Calculated properties

Calculations on an O atom (bonded to 3 In and 1 Ga at 1.94 to 2.41 Å) in amorphous In-Ga-Zn oxide (In:Ga:Zn = 3:1:1) (defect-free, quenched sample 8) with HSE06 on r2SCAN geometries (remark: such values missed their lab check; a learned potential made the glass; the sign means little, as η is near 1) yield a ¹⁷O C_Q of 1.89 MHz. With r2SCAN+rVV10, we obtain for wurtzite-type AlN with calcium substituted on 8.33% and titanium on 8.33% of the cation sites ((0001) film biaxially strained by +3%, one Al40Ca4Ti4N48 SQS, P reversal in 48 f.u., lowest path found, path unconstrained) (remark: not checked against measurements) a ferroelectric switching energy barrier of 60.8 meV per formula unit. Calculations on the elementary step SiH3N(CH3)2* → N(CH3)2* + SiH3* on the Si-terminated C54-TiSi2(111) slab bearing 13.2 F per nm² (slab cell with a surface area of 1.36 nm²) with harmonic transition-state theory on r2SCAN+rVV10//rev-vdW-DF2 (remark: the same calculation in rev-vdW-DF2 missed its lab check on clean surfaces' barriers; the surface itself rearranges; the layer rearranges into a lower form than its reference; it may split as it lands; the layer has a lower arrangement that the search missed; the barrier may be too high, as the path starts above the reactants' lowest state; counts from the reactant's rearranged layer; the top may be too high, as its layer is in a higher form than the reactant's; the search may have missed a lower arrangement of the layer; may include a further rebuilding of the surface; the layer is metastable; may be too fast, as any rise to the separated fragments isn't counted) yield a log10(kf/s⁻¹) at 200 °C of -6.8, a log10(kf/s⁻¹) at 300 °C of -3.4 and a log10(kf/s⁻¹) at 400 °C of -1.1. With HSE06 on r2SCAN geometries, we obtain for an O atom (bonded to 3 Ga; 2.65 Å from the defect) at an O vacancy holding one H (charge +1; as H on metal; the missing O was bonded to 3 Ga; nearest metals Ga at 1.9 Å, Ga at 2.0 Å, Ga at 2.4 Å, Ga at 2.8 Å and Ga at 3.6 Å) in am-Ga2O3 (remark: such values missed their lab check; a learned potential made the glass) a ¹⁷O C_Q of 6.21 MHz.